Relaxed structures from a DFT study of Mg on Zr's site next to Ta on Zr's site in ZrO2 (P21/c)

They can include metastable forms and reference structures, such as a clean host or a free molecule. Learned potentials proposed many of the starting structures, and made any amorphous part.

A periodic cell (MgO96TaZr46, charge -1), relaxed in HSE06:
144
Lattice="-4.2653 -10.3944 -5.2491 4.2653 -10.3944 5.2491 -11.1837 5.1972 5.2491" pbc="T T T"
Zr -3.375 -10.18 -3.74
O -4.947 -9.075 -2.729
O -4.53 -11.731 -2.501
O -4.469 -6.546 -2.507
O -7.748 -9.518 -1.856
O -2.641 -14.694 -1.848
O -2.612 -9.503 -1.84
O -2.608 -4.306 -1.833
Zr -6.044 -10.612 -1.498
Zr -6.024 -5.412 -1.537
Zr -3.813 -13.205 -1.106
Zr -8.945 -8.019 -1.103
Zr -3.802 -8.022 -1.1
O -2.102 -17.289 -0.784
O -7.257 -12.093 -0.787
O -2.118 -12.087 -0.788
O -12.409 -6.885 -0.785
O -7.238 -6.902 -0.796
O -2.102 -6.904 -0.793
O -5.374 -14.323 -0.151
O -0.197 -19.553 -0.088
O -0.24 -14.33 -0.132
O -10.517 -9.132 -0.132
O -5.38 -9.133 -0.114
O -0.227 -9.121 -0.13
O -10.508 -3.938 -0.128
O -5.303 -3.919 -0.116
O -0.271 -3.916 -0.116
O -4.926 -11.657 0.128
O -10.064 -6.47 0.118
O -4.917 -6.456 0.12
O -3.047 -13.892 0.78
O -8.186 -8.7 0.777
O -3.054 -8.692 0.791
O -13.318 -3.523 0.784
O -8.177 -3.504 0.783
O -2.952 -3.474 0.822
Zr -1.321 -18.008 1.08
Zr -6.505 -12.786 1.1
Zr -1.335 -12.774 1.098
Zr -11.651 -7.577 1.09
Zr -6.487 -7.571 1.097
Zr -1.334 -7.582 1.093
Zr -11.645 -2.38 1.089
Zr -6.482 -2.375 1.098
Ta -1.339 -2.315 1.065
Zr -4.23 -15.382 1.519
Zr 0.898 -15.375 1.515
Zr -9.405 -10.176 1.529
Zr -4.251 -10.175 1.538
Zr -9.398 -4.98 1.522
Zr -4.234 -4.97 1.526
Zr 0.895 -4.957 1.502
Zr -4.263 0.229 1.511
Zr 0.939 -10.174 1.554
O -2.528 -16.497 1.835
O -7.694 -11.294 1.835
O -2.548 -11.299 1.84
O -12.837 -6.104 1.846
O -7.69 -6.097 1.831
O -2.544 -6.091 1.828
O -2.515 -0.964 1.814
O -7.689 -0.89 1.825
O -0.701 -3.782 2.426
O -5.798 -14.261 2.492
O -0.663 -14.263 2.492
O -10.973 -9.052 2.498
O -5.821 -9.052 2.505
O -0.719 -9.056 2.493
O -10.963 -3.864 2.497
O -5.812 -3.86 2.496
O -5.81 1.337 2.493
O -5.351 -16.93 2.749
O -10.503 -6.525 2.745
O -5.352 -6.521 2.739
O -0.22 -6.513 2.737
O -10.511 -1.332 2.741
O -5.362 -1.33 2.745
O -10.519 -11.704 2.756
O -5.367 -11.731 2.751
O -0.212 -11.736 2.756
O -8.614 -14.683 3.41
O -3.467 -14.694 3.413
O -8.638 -9.492 3.405
O -3.497 -9.505 3.42
O 1.605 -9.475 3.395
O -8.633 -4.298 3.403
O -3.49 -4.299 3.408
O -8.647 0.918 3.4
Zr -6.932 -15.815 3.718
Zr -12.093 -10.617 3.719
Zr -6.943 -10.625 3.734
Zr -1.776 -10.609 3.718
Zr -12.078 -5.417 3.724
Zr -6.932 -5.421 3.726
Zr -1.79 -5.425 3.72
Zr -12.081 -0.219 3.72
Zr -6.951 -0.212 3.72
Zr -4.681 -13.215 4.147
Zr 0.473 -8.04 4.127
Zr -9.837 -2.819 4.145
Zr -9.886 2.426 4.133
Zr -9.878 -13.255 4.152
Zr 0.527 -13.179 4.157
Zr -9.839 -8.012 4.153
Zr -4.706 -8.018 4.157
Zr -4.699 -2.823 4.161
O -8.135 -1.693 4.449
O -8.145 -12.095 4.465
O -2.97 -12.101 4.461
O -8.131 -6.902 4.451
O -2.987 -6.896 4.451
O 2.242 -12.131 4.552
O -6.257 -9.144 5.129
O -1.115 -9.135 5.131
O -6.268 -3.937 5.121
O -10.955 -11.663 5.368
O -5.797 -11.668 5.37
O -0.634 -11.655 5.376
O -10.971 -6.468 5.364
O -5.81 -6.464 5.366
O -0.669 -6.45 5.377
O -10.953 -1.252 5.359
O -5.806 -1.266 5.374
O -10.918 3.787 5.542
O -9.087 -8.707 6.031
O -3.929 -8.688 6.031
O 1.218 -8.707 6.042
O -9.075 -3.487 6.021
O -3.932 -3.505 6.033
O -9.06 1.67 6.014
Zr -2.227 -7.563 6.346
Zr -7.394 -7.536 6.39
Zr -7.37 -2.379 6.361
Zr -5.141 -10.163 6.775
Zr -5.175 -4.992 6.812
O -8.581 -11.3 7.089
O -8.614 -6.126 7.061
O -3.418 -6.091 7.086
O -8.589 -0.896 7.085
O -6.673 -3.814 7.735
O -6.723 -9.064 7.758
O -6.215 -6.527 7.995
Mg -7.878 -5.332 8.883

A periodic cell (MgO96TaZr46, charge -2, net moment 1 μB), relaxed in HSE06:
144
Lattice="-4.2653 -10.3944 -5.2491 4.2653 -10.3944 5.2491 -11.1837 5.1972 5.2491" pbc="T T T"
Zr -3.383 -10.196 -3.748
O -4.944 -9.068 -2.729
O -4.49 -11.714 -2.468
O -4.475 -6.543 -2.506
O -2.606 -14.691 -1.833
O -7.761 -9.492 -1.832
O -2.6 -9.499 -1.832
O -2.614 -4.328 -1.83
Zr -6.054 -10.617 -1.516
Zr -6.029 -5.406 -1.534
Zr -3.809 -13.209 -1.096
Zr -8.958 -8.011 -1.098
Zr -3.803 -8.026 -1.102
O -2.094 -17.316 -0.808
O -7.264 -12.095 -0.78
O -2.094 -12.086 -0.78
O -12.39 -6.906 -0.798
O -7.243 -6.896 -0.797
O -2.093 -6.917 -0.791
O -0.22 -19.531 -0.09
O -5.377 -14.319 -0.125
O -0.239 -14.321 -0.127
O -10.522 -9.136 -0.124
O -5.384 -9.129 -0.115
O -0.208 -9.143 -0.093
O -0.231 -3.953 -0.121
O -10.522 -3.939 -0.121
O -5.375 -3.927 -0.12
O -4.933 -11.659 0.139
O -10.065 -6.464 0.121
O -4.915 -6.459 0.116
O -3.041 -13.877 0.792
O -8.199 -8.688 0.792
O -3.058 -8.696 0.794
O -13.329 -3.523 0.783
O -8.199 -3.492 0.794
O -3.045 -3.495 0.799
Zr -1.325 -18.01 1.078
Zr -6.509 -12.783 1.105
Zr -1.315 -12.741 1.104
Zr -11.654 -7.579 1.093
Zr -6.489 -7.573 1.094
Zr -1.337 -7.584 1.104
Zr -11.656 -2.381 1.091
Zr -6.488 -2.376 1.094
Zr -1.33 -2.337 1.061
Zr -4.229 -15.369 1.521
Zr 0.894 -15.37 1.522
Zr -9.409 -10.179 1.53
Zr -4.259 -10.175 1.54
Zr -9.403 -4.98 1.526
Zr -4.249 -4.966 1.515
Zr 0.899 -4.965 1.517
Zr -4.253 0.225 1.527
Ta 0.904 -10.147 1.574
O -2.529 -16.483 1.822
O -7.698 -11.289 1.835
O -2.562 -11.301 1.85
O -12.822 -6.093 1.845
O -7.689 -6.086 1.82
O -2.543 -6.091 1.828
O -7.7 -0.888 1.829
O -2.554 -0.889 1.852
O -5.811 -14.258 2.502
O -0.662 -14.243 2.493
O -10.973 -9.056 2.502
O -5.832 -9.057 2.505
O -0.754 -9.067 2.513
O -10.97 -3.861 2.512
O -5.821 -3.861 2.502
O -0.662 -3.857 2.503
O -5.825 1.341 2.505
O -5.355 -16.925 2.745
O -0.197 -11.703 2.739
O -10.501 -6.528 2.747
O -5.364 -6.533 2.739
O -0.219 -6.534 2.742
O -10.515 -1.333 2.747
O -5.375 -1.332 2.75
O -10.517 -11.712 2.754
O -5.377 -11.73 2.758
O -8.628 -14.693 3.416
O -3.485 -14.697 3.418
O -8.648 -9.505 3.412
O -3.512 -9.507 3.427
O 1.545 -9.53 3.357
O -8.637 -4.306 3.406
O -3.494 -4.3 3.414
O -8.657 0.908 3.412
Zr -6.937 -15.814 3.717
Zr -12.085 -10.618 3.726
Zr -6.95 -10.622 3.74
Zr -1.778 -10.606 3.72
Zr -12.076 -5.414 3.73
Zr -6.934 -5.424 3.724
Zr -1.783 -5.412 3.717
Zr -12.079 -0.221 3.724
Zr -6.962 -0.211 3.72
Zr 0.454 -8.034 4.128
Zr -9.899 2.443 4.141
Zr -9.888 -13.259 4.155
Zr -4.691 -13.211 4.154
Zr 0.534 -13.169 4.16
Zr -9.84 -8.011 4.157
Zr -4.711 -8.016 4.16
Zr -9.842 -2.824 4.151
Zr -4.702 -2.824 4.161
O -8.114 -6.928 4.426
O -8.149 -12.102 4.463
O -2.989 -12.099 4.463
O 2.199 -12.118 4.467
O -2.988 -6.9 4.451
O -8.141 -1.711 4.455
O -6.262 -9.142 5.131
O -1.127 -9.124 5.135
O -6.272 -3.936 5.122
O -10.96 -11.655 5.369
O -5.81 -11.666 5.377
O -0.658 -11.65 5.372
O -5.806 -6.456 5.358
O -10.916 -6.45 5.372
O -0.665 -6.445 5.37
O -10.951 -1.274 5.373
O -5.817 -1.27 5.378
O -10.851 3.845 5.474
O -9.09 -8.712 6.034
O -3.937 -8.682 6.042
O 1.206 -8.689 6.033
O -9.093 -3.522 6.027
O -3.942 -3.5 6.04
O -9.061 1.678 6.033
Zr -2.229 -7.564 6.344
Zr -7.415 -7.514 6.387
Zr -7.38 -2.392 6.363
Zr -5.152 -10.155 6.784
Zr -5.184 -4.995 6.809
O -8.648 -6.09 6.988
O -8.584 -11.303 7.085
O -3.423 -6.085 7.081
O -8.587 -0.907 7.088
O -6.688 -3.82 7.739
O -6.732 -9.056 7.76
O -6.234 -6.525 7.973
Mg -7.897 -5.358 8.873

A periodic cell (MgO96TaZr46, charge -1), relaxed in DD-r2SCAN (20.6% exact exchange):
144
Lattice="-4.2734 -10.3983 -5.2344 4.2734 -10.3983 5.2344 -11.1317 5.1992 5.2344" pbc="T T T"
Zr -3.386 -10.188 -3.727
O -4.955 -9.076 -2.713
O -4.525 -11.737 -2.499
O -4.462 -6.55 -2.502
O -2.662 -14.721 -1.82
O -7.751 -9.541 -1.83
O -2.634 -9.53 -1.811
O -2.626 -4.327 -1.805
Zr -6.035 -10.612 -1.491
Zr -6.014 -5.408 -1.528
Zr -3.812 -13.203 -1.099
Zr -8.928 -8.016 -1.096
Zr -3.801 -8.019 -1.094
O -2.086 -17.317 -0.798
O -7.228 -12.117 -0.798
O -2.102 -12.115 -0.802
O -12.365 -6.908 -0.797
O -7.207 -6.926 -0.809
O -2.086 -6.929 -0.808
O -0.209 -19.564 -0.081
O -5.369 -14.329 -0.14
O -0.25 -14.337 -0.122
O -10.498 -9.136 -0.121
O -5.376 -9.138 -0.104
O -0.238 -9.125 -0.121
O -10.49 -3.94 -0.118
O -5.299 -3.92 -0.106
O -0.283 -3.916 -0.104
O -4.907 -11.659 0.125
O -10.031 -6.469 0.115
O -4.898 -6.455 0.118
O -3.055 -13.874 0.801
O -8.179 -8.681 0.798
O -3.062 -8.67 0.812
O -13.3 -3.499 0.806
O -8.171 -3.481 0.804
O -2.955 -3.453 0.839
Zr -1.316 -18.02 1.081
Zr -6.484 -12.795 1.101
Zr -1.329 -12.783 1.099
Zr -11.615 -7.584 1.09
Zr -6.466 -7.577 1.098
Zr -1.328 -7.589 1.093
Zr -11.61 -2.384 1.089
Zr -6.461 -2.38 1.098
Ta -1.332 -2.318 1.063
Zr -4.216 -15.392 1.517
Zr 0.896 -15.385 1.514
Zr -9.377 -10.184 1.528
Zr -4.238 -10.183 1.537
Zr -9.371 -4.986 1.521
Zr -4.219 -4.975 1.525
Zr 0.892 -4.964 1.503
Zr -4.249 0.224 1.511
Zr 0.939 -10.182 1.554
O -2.501 -16.48 1.815
O -7.653 -11.276 1.815
O -2.521 -11.279 1.818
O -12.782 -6.083 1.824
O -7.648 -6.076 1.81
O -2.515 -6.069 1.805
O -7.647 -0.867 1.804
O -2.491 -0.948 1.796
O -0.702 -3.778 2.429
O -5.782 -14.265 2.495
O -0.661 -14.264 2.495
O -10.943 -9.053 2.501
O -5.805 -9.053 2.509
O -0.716 -9.055 2.496
O -10.934 -3.863 2.499
O -5.797 -3.859 2.499
O -5.794 1.339 2.496
O -5.322 -16.937 2.738
O -10.476 -11.71 2.745
O -5.337 -11.736 2.74
O -0.198 -11.742 2.745
O -10.46 -6.529 2.735
O -5.322 -6.524 2.729
O -0.204 -6.518 2.726
O -10.467 -1.333 2.73
O -5.332 -1.332 2.735
O -8.595 -14.708 3.423
O -3.464 -14.722 3.427
O -8.62 -9.517 3.418
O -3.493 -9.529 3.434
O 1.596 -9.503 3.409
O -8.615 -4.321 3.417
O -3.484 -4.32 3.419
O -8.628 0.897 3.413
Zr -6.899 -15.815 3.71
Zr -12.047 -10.615 3.713
Zr -6.912 -10.623 3.727
Zr -1.759 -10.607 3.711
Zr -12.032 -5.413 3.717
Zr -6.9 -5.417 3.719
Zr -1.77 -5.42 3.712
Zr -12.035 -0.212 3.714
Zr -6.919 -0.206 3.714
Zr -9.841 -13.254 4.143
Zr -4.657 -13.214 4.139
Zr 0.538 -13.176 4.148
Zr -9.8 -8.009 4.145
Zr -4.681 -8.015 4.149
Zr 0.484 -8.039 4.119
Zr -9.799 -2.814 4.137
Zr -9.846 2.431 4.126
Zr -4.674 -2.818 4.153
O -8.093 -12.12 4.438
O -2.932 -12.127 4.432
O -8.077 -6.927 4.423
O -2.948 -6.917 4.423
O -8.082 -1.716 4.42
O 2.265 -12.148 4.527
O -6.231 -9.146 5.126
O -1.103 -9.14 5.127
O -6.242 -3.939 5.116
O -10.915 -6.467 5.348
O -10.898 -1.248 5.341
O -10.901 -11.665 5.351
O -5.756 -11.669 5.352
O -0.608 -11.657 5.358
O -5.769 -6.463 5.35
O -0.641 -6.45 5.358
O -5.766 -1.264 5.357
O -10.866 3.791 5.521
O -9.058 -8.687 6.037
O -3.913 -8.669 6.036
O 1.218 -8.689 6.047
O -9.048 -3.463 6.027
O -3.917 -3.485 6.038
O -9.029 1.691 6.02
Zr -2.198 -7.57 6.331
Zr -7.328 -2.385 6.348
Zr -7.349 -7.544 6.375
Zr -5.105 -10.171 6.759
Zr -5.141 -4.997 6.798
O -8.545 -6.102 7.026
O -8.517 -11.28 7.054
O -3.371 -6.072 7.051
O -8.526 -0.874 7.051
O -6.683 -9.064 7.747
O -6.639 -3.816 7.725
O -6.166 -6.531 7.975
Mg -7.824 -5.332 8.862

A periodic cell (MgO96TaZr46, charge -2, net moment 1 μB), relaxed in DD-r2SCAN (20.6% exact exchange):
144
Lattice="-4.2734 -10.3983 -5.2344 4.2734 -10.3983 5.2344 -11.1317 5.1992 5.2344" pbc="T T T"
Zr -3.387 -10.205 -3.738
O -4.945 -9.071 -2.715
O -4.478 -11.722 -2.467
O -4.462 -6.549 -2.505
O -2.62 -14.721 -1.807
O -7.761 -9.52 -1.806
O -2.615 -9.528 -1.806
O -2.628 -4.353 -1.804
Zr -6.039 -10.618 -1.51
Zr -6.014 -5.404 -1.529
Zr -3.801 -13.21 -1.093
Zr -8.936 -8.01 -1.094
Zr -3.796 -8.026 -1.099
O -2.074 -17.345 -0.824
O -7.227 -12.124 -0.796
O -2.073 -12.116 -0.797
O -12.339 -6.932 -0.814
O -7.207 -6.922 -0.813
O -2.071 -6.945 -0.809
O -0.225 -19.544 -0.086
O -5.367 -14.328 -0.118
O -0.243 -14.33 -0.12
O -10.497 -9.142 -0.117
O -5.374 -9.136 -0.107
O -0.213 -9.149 -0.086
O -0.234 -3.957 -0.114
O -10.498 -3.944 -0.114
O -5.365 -3.932 -0.114
O -4.909 -11.663 0.132
O -10.027 -6.466 0.115
O -4.891 -6.461 0.11
O -3.043 -13.862 0.81
O -8.187 -8.669 0.811
O -3.061 -8.677 0.812
O -13.304 -3.501 0.803
O -8.186 -3.472 0.81
O -3.047 -3.472 0.816
Zr -1.314 -18.024 1.076
Zr -6.483 -12.795 1.103
Zr -1.304 -12.754 1.102
Zr -11.613 -7.587 1.091
Zr -6.463 -7.582 1.092
Zr -1.326 -7.593 1.101
Zr -11.615 -2.388 1.089
Zr -6.461 -2.384 1.091
Zr -1.318 -2.342 1.057
Zr -4.21 -15.382 1.517
Zr 0.898 -15.383 1.519
Zr -9.376 -10.189 1.526
Zr -4.241 -10.186 1.536
Zr -9.369 -4.988 1.521
Zr -4.229 -4.973 1.51
Zr 0.903 -4.974 1.513
Zr -4.235 0.218 1.523
Ta 0.912 -10.156 1.573
O -2.496 -16.469 1.798
O -7.65 -11.271 1.811
O -2.53 -11.284 1.825
O -12.761 -6.074 1.82
O -7.641 -6.066 1.797
O -2.509 -6.07 1.803
O -7.652 -0.867 1.805
O -2.523 -0.869 1.831
O -5.789 -14.263 2.502
O -0.655 -14.249 2.492
O -10.938 -9.059 2.502
O -5.811 -9.059 2.505
O -0.743 -9.064 2.512
O -10.934 -3.862 2.511
O -5.799 -3.862 2.502
O -0.655 -3.856 2.502
O -5.804 1.343 2.504
O -5.32 -16.934 2.731
O -10.467 -11.721 2.741
O -5.342 -11.738 2.745
O -0.179 -11.712 2.727
O -10.452 -6.534 2.735
O -5.329 -6.538 2.726
O -0.197 -6.539 2.729
O -10.466 -1.337 2.734
O -5.339 -1.336 2.737
O -8.603 -14.721 3.426
O -3.475 -14.727 3.427
O 1.545 -9.554 3.363
O -8.626 -9.533 3.423
O -3.502 -9.534 3.437
O -8.613 -4.331 3.414
O -3.484 -4.325 3.423
O -8.631 0.885 3.421
Zr -6.899 -15.817 3.707
Zr -12.033 -10.619 3.716
Zr -6.913 -10.622 3.731
Zr -1.756 -10.607 3.71
Zr -12.023 -5.412 3.722
Zr -6.896 -5.422 3.714
Zr -1.759 -5.41 3.707
Zr -12.027 -0.217 3.715
Zr -6.923 -0.208 3.711
Zr -9.845 -13.262 4.143
Zr -4.661 -13.213 4.142
Zr 0.551 -13.169 4.147
Zr -9.795 -8.009 4.146
Zr -4.68 -8.015 4.149
Zr 0.471 -8.035 4.117
Zr -9.797 -2.822 4.14
Zr -4.672 -2.821 4.15
Zr -9.851 2.445 4.13
O -8.091 -12.131 4.431
O -2.945 -12.127 4.431
O 2.229 -12.139 4.434
O -8.056 -6.953 4.395
O -2.944 -6.926 4.419
O -8.082 -1.734 4.424
O -6.23 -9.148 5.124
O -1.108 -9.132 5.127
O -6.238 -3.941 5.114
O -10.899 -11.659 5.349
O -5.76 -6.458 5.339
O -0.632 -6.448 5.349
O -5.763 -11.669 5.356
O -0.626 -11.654 5.352
O -10.858 -6.449 5.355
O -10.891 -1.273 5.352
O -5.77 -1.27 5.357
O -10.791 3.849 5.451
O -9.055 -8.694 6.037
O -3.916 -8.665 6.044
O 1.211 -8.673 6.036
O -9.054 -3.503 6.024
O -3.921 -3.481 6.044
O -9.024 1.698 6.037
Zr -2.195 -7.573 6.327
Zr -7.332 -2.401 6.346
Zr -7.364 -7.525 6.37
Zr -5.11 -10.166 6.764
Zr -5.143 -5.002 6.792
O -8.513 -11.284 7.046
O -8.574 -6.075 6.954
O -3.369 -6.067 7.044
O -8.517 -0.888 7.051
O -6.687 -9.06 7.744
O -6.647 -3.825 7.725
O -6.178 -6.531 7.948
Mg -7.837 -5.357 8.846

A periodic cell (MgO96TaZr46, charge -1), relaxed in r2SCAN:
144
Lattice="-4.2817 -10.4501 -5.2588 4.2817 -10.4501 5.2588 -11.1779 5.2251 5.2588" pbc="T T T"
Zr -3.396 -10.236 -3.746
O -4.972 -9.12 -2.727
O -4.533 -11.794 -2.508
O -4.472 -6.583 -2.513
O -2.669 -14.798 -1.824
O -7.776 -9.59 -1.835
O -2.64 -9.581 -1.815
O -2.633 -4.351 -1.81
Zr -6.052 -10.668 -1.495
Zr -6.032 -5.439 -1.533
Zr -3.826 -13.273 -1.108
Zr -8.96 -8.06 -1.104
Zr -3.814 -8.063 -1.101
O -2.092 -17.407 -0.806
O -7.253 -12.18 -0.806
O -2.108 -12.178 -0.811
O -7.232 -6.962 -0.817
O -2.092 -6.966 -0.816
O -12.408 -6.946 -0.805
O -0.213 -19.665 -0.085
O -5.392 -14.401 -0.142
O -0.254 -14.409 -0.124
O -10.538 -9.182 -0.123
O -5.398 -9.184 -0.106
O -0.242 -9.172 -0.122
O -10.531 -3.96 -0.12
O -5.321 -3.94 -0.108
O -0.285 -3.938 -0.106
O -4.921 -11.716 0.127
O -10.063 -6.501 0.117
O -4.912 -6.486 0.12
O -3.067 -13.94 0.809
O -8.209 -8.721 0.806
O -3.074 -8.71 0.821
O -13.349 -3.513 0.815
O -8.201 -3.496 0.813
O -2.968 -3.468 0.847
Zr -1.32 -18.105 1.089
Zr -6.507 -12.854 1.108
Zr -1.334 -12.842 1.106
Zr -11.655 -7.617 1.098
Zr -6.488 -7.61 1.105
Zr -1.332 -7.622 1.101
Zr -11.651 -2.391 1.097
Zr -6.484 -2.387 1.106
Ta -1.34 -2.324 1.069
Zr -4.235 -15.464 1.522
Zr 0.896 -15.457 1.519
Zr -9.414 -10.23 1.533
Zr -4.256 -10.229 1.542
Zr -9.408 -5.006 1.526
Zr -4.238 -4.995 1.53
Zr 0.891 -4.983 1.507
Zr -4.269 0.23 1.516
Zr 0.937 -10.228 1.558
O -2.513 -16.561 1.819
O -7.682 -11.33 1.82
O -2.532 -11.332 1.822
O -12.829 -6.109 1.828
O -7.678 -6.103 1.815
O -2.526 -6.096 1.809
O -7.676 -0.868 1.808
O -2.503 -0.948 1.801
O -0.709 -3.794 2.439
O -5.81 -14.335 2.505
O -0.67 -14.335 2.506
O -10.988 -9.098 2.512
O -5.832 -9.097 2.519
O -0.725 -9.1 2.506
O -10.979 -3.881 2.51
O -5.824 -3.878 2.509
O -5.821 1.347 2.506
O -10.497 -6.563 2.749
O -5.341 -6.557 2.744
O -0.205 -6.551 2.74
O -10.504 -1.34 2.745
O -5.351 -1.34 2.75
O -5.341 -17.022 2.752
O -10.513 -11.771 2.759
O -5.356 -11.796 2.755
O -0.199 -11.801 2.758
O -8.631 -14.784 3.444
O -3.48 -14.798 3.447
O -8.655 -9.567 3.438
O 1.598 -9.555 3.428
O -8.65 -4.346 3.438
O -3.5 -4.343 3.439
O -8.663 0.899 3.434
O -3.51 -9.579 3.454
Zr -6.927 -15.899 3.73
Zr -12.093 -10.673 3.732
Zr -6.939 -10.681 3.747
Zr -1.768 -10.665 3.731
Zr -1.779 -5.451 3.731
Zr -12.078 -5.445 3.737
Zr -6.928 -5.449 3.739
Zr -12.08 -0.217 3.734
Zr -6.947 -0.212 3.733
Zr 0.479 -8.085 4.135
Zr -9.889 2.439 4.143
Zr -9.883 -13.324 4.162
Zr -4.681 -13.284 4.156
Zr 0.532 -13.247 4.165
Zr -9.842 -8.054 4.161
Zr -4.705 -8.06 4.166
Zr -9.841 -2.832 4.154
Zr -4.698 -2.837 4.17
O -2.948 -12.19 4.448
O -8.112 -6.964 4.439
O -2.965 -6.954 4.439
O -8.116 -1.728 4.437
O -8.128 -12.183 4.454
O 2.266 -12.21 4.543
O -6.264 -9.193 5.148
O -1.117 -9.186 5.149
O -6.273 -3.96 5.14
O -10.943 -11.723 5.377
O -5.78 -11.727 5.379
O -0.615 -11.714 5.384
O -10.957 -6.499 5.374
O -5.793 -6.495 5.378
O -0.647 -6.482 5.384
O -10.94 -1.255 5.367
O -5.79 -1.27 5.384
O -10.91 3.811 5.547
O -9.098 -8.727 6.069
O -3.935 -8.71 6.068
O 1.217 -8.731 6.078
O -9.088 -3.478 6.06
O -3.939 -3.5 6.071
O -9.068 1.703 6.053
Zr -7.381 -7.577 6.407
Zr -2.212 -7.602 6.363
Zr -7.36 -2.392 6.38
Zr -5.133 -10.217 6.788
Zr -5.17 -5.018 6.827
O -8.556 -11.332 7.082
O -8.585 -6.13 7.056
O -3.393 -6.099 7.08
O -8.565 -0.876 7.079
O -6.72 -9.107 7.781
O -6.679 -3.838 7.761
O -6.198 -6.561 8.016
Mg -7.86 -5.362 8.905

A periodic cell (MgO96TaZr46, charge -2, net moment 1 μB), relaxed in r2SCAN:
144
Lattice="-4.2817 -10.4501 -5.2588 4.2817 -10.4501 5.2588 -11.1779 5.2251 5.2588" pbc="T T T"
Zr -3.396 -10.253 -3.757
O -4.961 -9.115 -2.73
O -4.486 -11.781 -2.479
O -4.471 -6.583 -2.515
O -2.628 -14.801 -1.808
O -7.785 -9.568 -1.812
O -2.621 -9.58 -1.809
O -2.635 -4.381 -1.806
Zr -6.056 -10.675 -1.515
Zr -6.031 -5.435 -1.534
Zr -3.814 -13.28 -1.099
Zr -8.968 -8.055 -1.102
Zr -3.809 -8.071 -1.106
O -2.078 -17.439 -0.835
O -7.252 -12.187 -0.804
O -2.072 -12.183 -0.806
O -12.384 -6.97 -0.823
O -7.232 -6.959 -0.821
O -2.073 -6.985 -0.819
O -0.23 -19.645 -0.09
O -5.389 -14.4 -0.119
O -0.247 -14.402 -0.12
O -10.538 -9.188 -0.12
O -5.396 -9.182 -0.109
O -0.209 -9.199 -0.084
O -10.539 -3.964 -0.116
O -5.388 -3.953 -0.115
O -0.239 -3.977 -0.116
O -4.922 -11.72 0.134
O -10.061 -6.497 0.116
O -4.904 -6.492 0.112
O -3.055 -13.925 0.82
O -8.217 -8.71 0.818
O -3.07 -8.718 0.819
O -13.355 -3.513 0.813
O -8.218 -3.487 0.82
O -3.06 -3.485 0.823
Zr -1.317 -18.11 1.083
Zr -6.505 -12.854 1.111
Zr -1.306 -12.811 1.11
Zr -11.654 -7.621 1.099
Zr -6.485 -7.614 1.1
Zr -1.331 -7.624 1.107
Zr -11.655 -2.395 1.095
Zr -6.484 -2.392 1.099
Zr -1.323 -2.35 1.064
Zr -4.229 -15.454 1.522
Zr 0.898 -15.454 1.525
Zr -9.412 -10.234 1.531
Zr -4.259 -10.231 1.542
Zr -9.407 -5.009 1.527
Zr -4.249 -4.992 1.515
Zr 0.902 -4.994 1.519
Zr -4.254 0.224 1.527
Ta 0.915 -10.204 1.575
O -2.506 -16.549 1.8
O -7.679 -11.324 1.815
O -2.539 -11.335 1.829
O -12.807 -6.1 1.823
O -7.671 -6.095 1.802
O -2.52 -6.095 1.805
O -7.683 -0.869 1.811
O -2.533 -0.87 1.834
O -5.817 -14.334 2.512
O -0.662 -14.315 2.505
O -10.984 -9.105 2.512
O -5.839 -9.104 2.517
O -0.742 -9.12 2.511
O -10.981 -3.881 2.522
O -5.828 -3.881 2.513
O -0.664 -3.874 2.512
O -5.831 1.349 2.513
O -5.34 -17.02 2.744
O -0.17 -11.765 2.736
O -10.49 -6.569 2.75
O -5.348 -6.57 2.739
O -0.204 -6.575 2.744
O -10.501 -1.345 2.747
O -10.505 -11.783 2.754
O -5.361 -11.798 2.759
O -5.358 -1.343 2.751
O -8.642 -14.799 3.448
O -3.492 -14.804 3.448
O -8.661 -9.582 3.444
O 1.55 -9.61 3.371
O -8.65 -4.358 3.437
O -3.501 -4.348 3.443
O -8.667 0.886 3.444
O -3.516 -9.581 3.456
Zr -6.928 -15.901 3.726
Zr -12.078 -10.676 3.736
Zr -1.763 -10.666 3.729
Zr -6.923 -5.454 3.735
Zr -12.068 -5.443 3.742
Zr -1.77 -5.44 3.727
Zr -12.071 -0.223 3.734
Zr -6.952 -0.214 3.73
Zr -6.94 -10.68 3.75
Zr 0.467 -8.08 4.132
Zr -9.897 2.454 4.146
Zr -9.887 -13.331 4.161
Zr -4.685 -13.284 4.159
Zr 0.547 -13.239 4.164
Zr -9.838 -8.055 4.165
Zr -4.705 -8.06 4.165
Zr -9.84 -2.84 4.154
Zr -4.696 -2.839 4.167
O -8.125 -12.194 4.447
O -2.961 -12.191 4.448
O 2.233 -12.201 4.448
O -8.088 -6.993 4.414
O -2.96 -6.961 4.436
O -8.118 -1.75 4.444
O -6.266 -9.192 5.149
O -1.122 -9.176 5.146
O -6.27 -3.961 5.138
O -10.942 -11.717 5.375
O -5.787 -11.725 5.382
O -0.632 -11.712 5.377
O -10.886 -6.473 5.387
O -5.778 -6.49 5.364
O -0.637 -6.479 5.375
O -10.931 -1.28 5.379
O -5.795 -1.275 5.384
O -10.836 3.872 5.473
O -9.098 -8.731 6.074
O -3.937 -8.706 6.076
O 1.211 -8.718 6.062
O -9.104 -3.524 6.07
O -3.945 -3.495 6.078
O -9.067 1.711 6.071
Zr -7.395 -7.557 6.398
Zr -2.209 -7.606 6.357
Zr -7.363 -2.406 6.379
Zr -5.139 -10.211 6.794
Zr -5.174 -5.022 6.82
O -8.636 -6.096 6.973
O -8.549 -11.335 7.073
O -3.394 -6.097 7.073
O -8.558 -0.891 7.08
O -6.723 -9.102 7.779
O -6.69 -3.847 7.763
O -6.223 -6.559 7.988
Mg -7.868 -5.385 8.895
